Calculated properties

When negative charge carriers (e⁻) in lithium hexahydroxoplatinate(IV) in P-3, No. 147 is calculated with r2SCAN with spin–orbit coupling, the (S²σ/τ)_max at T = 300 K is 19 ×10¹⁰ W/(m K² s), the (S²σ/τ)_max at T = 600 K is 42 ×10¹⁰ W/(m K² s) and the (S²σ/τ)_max at T = 900 K is 60 ×10¹⁰ W/(m K² s).
When vanadium monosulfide in P6_3/mmc, No. 194 (calculated at 600 K) is calculated with r2SCAN, the lattice thermal conductivity along the a axis is 9.6 W/mK, the κL along b is 9.6 W/mK and the lattice part of the thermal conductivity along c is 12 W/mK.
When CuCoPtS4 in Imma (at 300 K) is calculated with r2SCAN, the lattice thermal conductivity is 21 W/mK, the isotopically pure lattice thermal conductivity is 21 W/mK, the κL at 100 nm grain size is 8.2 W/mK, the phononic thermal diffusivity is 9.3 mm²/s, the constant-volume heat capacity is 2.21 MJ/(m³ K) and the heat-capacity-weighted anharmonic linewidth (% of frequency) is 0.64.
When Sr9Cu2Zn4O14 in C2/m is calculated with r2SCAN, the vib. free energy (50 K) is 48 meV/atom, the vib. free energy (100 K) is 45 meV/atom, the vib. free energy (200 K) is 32 meV/atom, the vib. free energy (298 K) is 9 meV/atom, the vib. free energy (600 K) is -100 meV/atom and the vib. free energy (1000 K) is -301 meV/atom.
When Cu2GaAlSe4 in I-4, No. 82 is calculated with r2SCAN (remark: signs depend on the cell's orientation), the piezoelectric coefficient d14 is -0.5 pC/N, the piezoelectric coefficient d15 is 0.8 pC/N, the piezoelectric coefficient d31 is 0.4 pC/N and the piezoelectric coefficient d36 is -0.2 pC/N.
We ran r2SCAN+U on Li2CoCl4 in P2/m and found that its rms vibrational amplitude of lithium along a single axis at T = 0 K is 0.106 Å, its rms vibrational amplitude of cobalt along a single axis at T = 0 K is 0.050 Å and its rms vibrational amplitude of chlorine along a single axis at T = 0 K is 0.058 Å.
We ran r2SCAN on La6Al2GeS14 in P3, No. 143 and found that its strongest IR peak position is 252 1/cm, its infrared intensity IIR of the strongest IR-active phonon is 1213 km/mol, its sum of IR intensities is 12073 km/mol and its highest polar longitudinal optical phonon frequency is 495 1/cm.
When K3GeO3(NH2) in P-1, No. 2 is calculated with r2SCAN, the rms vibrational amplitude of potassium along a single axis at T = 0 K is 0.062 Å, the rms vibrational amplitude of germanium along a single axis at T = 0 K is 0.041 Å, the rms vibrational amplitude of oxygen along a single axis at T = 0 K is 0.068 Å, the rms vibrational amplitude of nitrogen along a single axis at T = 0 K is 0.071 Å and the rms vibrational amplitude of hydrogen along a single axis at T = 0 K is 0.134 Å.
When electrons in Ba(N3)2 in P21/m is calculated with HSE06 with spin–orbit coupling, the S (900 K, doping 1e+18 cm⁻³) is -675 uV/K, the S (900 K, doping 1e+19 cm⁻³) is -477 uV/K, the S (900 K, doping 1e+20 cm⁻³) is -281 uV/K and the S (900 K, doping 1e+21 cm⁻³) is -115 uV/K.
When mobile holes (h⁺) in Ba3YIrO6 in R-3c, No. 167 is calculated with HSE06 with spin–orbit coupling (remark: The holes are so heavy that they may hop rather than move in bands, which the calculation assumes), the S (300 K, doping 1e+18 cm⁻³) is 758 uV/K, the S (300 K, doping 1e+19 cm⁻³) is 559 uV/K, the S (300 K, doping 1e+20 cm⁻³) is 360 uV/K and the S (300 K, doping 1e+21 cm⁻³) is 156 uV/K.
We ran HSE06 with spin–orbit coupling on half-Heusler ScPtSb in F-43m and found that its relaxation-time-normalized electrical conductivity of the undoped crystal at 600 K is 0.0055 ×10¹⁸ per Ω m s and its relaxation-time-normalized electrical conductivity of the undoped crystal at 900 K is 0.12 ×10¹⁸ per Ω m s.
When vanadium tetrafluoride in P2_1/c, No. 14 is calculated with r2SCAN+U+rVV10, the percent change in lattice parameter a per 1% change in volume is 0.53, the Δb/b (%) per 1% ΔV/V is 0.37 and the Δc/c (%) per 1% ΔV/V is 0.08.
When Na2Co(SeO4)2·2H2O in P-1 is calculated with r2SCAN+U, the shortest H–O bond length is 0.98 Å, the shortest Se–O bond length is 1.63 Å, the shortest Co–O bond length is 2.04 Å and the shortest Na–O bond length is 2.36 Å.
When GaAl2Sb3 in Cc is calculated with r2SCAN+rVV10, the mean force-constant self-term for Ga is 127 N/m, the mean force-constant self-term for Al is 134 N/m and the mean force-constant self-term for Sb is 150 N/m.
We ran r2SCAN with spin–orbit coupling on negative charge carriers (e⁻) in In2GeS4 in Pnma, No. 62 (remark: The undoped crystal's own electrons and holes change the coefficient by 10 μV/K or more up to 10¹⁸ per cm³ at 900 K, and the second set's often at heavier doping and lower temperature too. Those values hang on the gap, and on giving electrons and holes the same relaxation time. r2SCAN usually makes a gap too narrow. HSE06 gives these bands a gap of 1.30 eV) and found that its S (600 K, doping 1e+18 cm⁻³) is -432 uV/K, its S (600 K, doping 1e+19 cm⁻³) is -240 uV/K and its S (600 K, doping 1e+20 cm⁻³) is -89 uV/K.
We ran r2SCAN on Nb5Si3B in P6_3/mcm, No. 193 and found that its temperature coefficient of resistance (TCR) at 300 K is 0.40 % per K, its volume resistivity at 77 K is 4.2 μΩ cm, its resistivity of a 8 nm nanowire along the most favorable of the three axes at 300 K is 50 μΩ cm, its current-weighted average electron MFP ⟨ℓ⟩ at 300 K is 4.5 nm, its Drude momentum relaxation time at 300 K is 9.8 fs and its κel at 300 K from the Wiedemann–Franz relation is 19 W/mK.